Computed values

Pd7PtB4 [Cm] by DFT-r2SCAN -> density of states within about 0.4 eV of the Fermi level 0.256 states/eV per atom, highest zone-centre vibration of the computed cell 671.7 cm⁻¹, energy of mixing from Pd2B and Pt2B in the Pnnm structure -12.74 meV/atom
Sc-Pt-Au-In compound Sc6PtAuIn4 [I4/mmm] by DFT (LDA) -> density of states within about 0.4 eV of the Fermi level 0.821 states/eV per atom
TiTa5C6 [P-3m1] by optB88-vdW -> density of states within about 0.4 eV of the Fermi level 0.314 states/eV per atom
LaY3Fe4C4 (lanthanum yttrium iron carbide) [I4mm] by DFT (LDA) -> density of states within about 0.4 eV of the Fermi level 0.826 states/eV per atom
S5Se3Sn3Ta [Pm], in the unit cell of VSn3S5Se3 by DFT-HSE06 -> density of states within about 0.4 eV of the Fermi level 0.139 states/eV per atom
Zr-Ta-Ir-Rh compound Zr6Ta3Ir2Rh [Cmmm], (100) in-plane biaxial strain of +1.5% by DFT-HSE06 -> density of states within about 0.4 eV of the Fermi level 0.646 states/eV per atom, energy relative to the unstrained cell 6.963 meV/atom, mean in-plane stress, positive in tension 3.819 GPa
SnZr3STe7 [P3m1] by DFT (LDA) -> density of states within about 0.4 eV of the Fermi level 0.415 states/eV per atom
platinum digermanide [Pnnm] by DFT-PBEsol -> density of states within about 0.4 eV of the Fermi level 0.371 states/eV per atom
NbSi5C4Ge2 [P3m1] by r2SCAN-L -> density of states within about 0.4 eV of the Fermi level 0.293 states/eV per atom
Ba-Ni compound Ba2Ni3 [P-3m1] by DFT-HSE06 -> density of states within about 0.4 eV of the Fermi level 0.629 states/eV per atom
CoNiCuIn [Pmmm] by DFT-PBEsol -> density of states within about 0.4 eV of the Fermi level 1.056 states/eV per atom, spin polarisation near the Fermi level -52.09 %, highest zone-centre vibration of the computed cell 270.0 cm⁻¹, largest spin moment on one atom 0.968 μB
CoNi3Si8 (cobalt nickel silicide) [Pm-3m] by DFT (LDA) -> density of states within about 0.4 eV of the Fermi level 0.170 states/eV per atom
HgMgPbSnTe4 [P2/m] by r2SCAN+SOC -> density of states within about 0.4 eV of the Fermi level 0.304 states/eV per atom
V2B (vanadium boride) [I4/mcm] by LAK -> density of states within about 0.4 eV of the Fermi level 0.533 states/eV per atom
ordered Ti0.25Zr0.75Se0.25Te1.75 [Pm] by r2SCAN+D3(BJ) -> density of states within about 0.4 eV of the Fermi level 0.321 states/eV per atom
In3GaNP2As [Pm] by DFT-r2SCAN -> density of states within about 0.4 eV of the Fermi level 0.031 states/eV per atom, highest zone-centre vibration of the computed cell 539.2 cm⁻¹, energy of mixing from In4NP2As and Ga4NP2As in the Pmm2 structure 1.806 meV/atom